W3NbRh2 [Fmm2]; DFT-r2SCAN; volume 16 Å³ per atom
Ga4AlAs4N [P1, triclinic]; DFT-r2SCAN; density 5.198 g/cm³; mean distance to the nearest neighbour 2.199 Å; lattice constant a 5.419 Å; lattice constant b 6.616 Å; lattice constant c 6.625 Å; mean distance from N to its 4 nearest neighbours 1.991 Å
ZrNbSn [I4/mmm, tetragonal], +3% (110) biaxial strain; DFT-r2SCAN; strain normal to the (110) plane -1.099 %
Cs2Na2HgSb2 [R-3m, rhombohedral]; r2SCAN+D3(BJ) (remark: doubtful); static permittivity 8
Zr3Se4Te2 [P-3m1, trigonal]; rVV10; bulk modulus 32 GPa
wurtzite BeO [P63mc]; DD-RSH-CAM; calculated band gap 11.9 eV [expt.: band gap = 10.4 eV]
Be2SnGeAs4 [I-4, tetragonal], -1% (001) biaxial strain; WC; energy relative to the unstrained cell 1.772 meV/atom; mean in-plane stress, positive in tension -1.323 GPa
Nb2CrZn [P4/mmm], on the lattice of Nb2MoZn; r2SCAN+rVV10; density of states within about 0.2 eV of the Fermi level 0.562 states/eV per atom; mean Fermi velocity 2.996 10⁵ m/s